DFT results

Compound, System, Method, Remark, "Binding energy referenced to interstitial fluorine 6.6 Å inside the silicon (positive when bound, Fermi level at the silicon valence band edge) [eV]", "Fluorine binding energy relative to its interstitial position 6.6 Å into the silicon (Fermi energy at the centre of the Si band gap, positive if favourable) [eV]", Binding energy relative to interstitial F at a depth of 6.6 Å in the Si (positive if bound) with the Fermi level at the Si conduction band minimum [eV]
Si dangling bond (backed by two Si and one O) with added F near the interface of La-doped HfO2/SiO2 on Si(001), "interface 4 (lower Si(001) face in contact with SiO₂), 0.4 Å into the Si", DFT-HSE06, "one site in one model; the site was built around H, so may be tight; a lower structure may be missing; not checked against measurements", 2.72, 3.54, 3.53